Calculated properties

Ca₃Co₄Si₄ (I4̄3m) | r2SCAN, intrinsic part, bands filled at 300 K | r2SCAN spin Hall conductivity with spin polarization parallel to the spin current: 0 ħ/e S/cm | intrinsic spin Hall conductivity calculated with r²SCAN: 301 ħ/e S/cm
Ta₄NiAl (P4/mcc) | r2SCAN, intrinsic part, bands filled at 300 K | r2SCAN spin Hall conductivity with spin polarization parallel to the spin current: 43 ħ/e S/cm | intrinsic spin Hall conductivity calculated with r²SCAN: -454 ħ/e S/cm
InSn2Te3 (P-3m1) | r2SCAN, intrinsic part, bands filled at 300 K | r2SCAN spin Hall conductivity with spin polarization parallel to the spin current: 12 ħ/e S/cm | intrinsic spin Hall conductivity calculated with r²SCAN: 44 ħ/e S/cm
Ag₅Au₅Zn₂ (C2/m) | r2SCAN, intrinsic part, bands filled at 300 K | r2SCAN spin Hall conductivity with spin polarization parallel to the spin current: 145 ħ/e S/cm | intrinsic spin Hall conductivity calculated with r²SCAN: 300 ħ/e S/cm
Ti₅O₂ (C2/c) | r2SCAN, intrinsic part, bands filled at 300 K | r2SCAN spin Hall conductivity with spin polarization parallel to the spin current: 52 ħ/e S/cm | intrinsic spin Hall conductivity calculated with r²SCAN: -82 ħ/e S/cm
Th₃IrTe₂ (P4/mmm) | r2SCAN, intrinsic part, bands filled at 300 K (remark: without its moments) | r2SCAN spin Hall conductivity with spin polarization parallel to the spin current: 226 ħ/e S/cm | intrinsic spin Hall conductivity calculated with r²SCAN: -211 ħ/e S/cm
LaPtAg (Cmcm) | r2SCAN, intrinsic part, bands filled at 300 K | r2SCAN spin Hall conductivity with spin polarization parallel to the spin current: 87 ħ/e S/cm | intrinsic spin Hall conductivity calculated with r²SCAN: 257 ħ/e S/cm
Y₂PdSb₂ (P6₃mc) | r2SCAN, intrinsic part, bands filled at 300 K | r2SCAN spin Hall conductivity with spin polarization parallel to the spin current: 49 ħ/e S/cm | intrinsic spin Hall conductivity calculated with r²SCAN: 47 ħ/e S/cm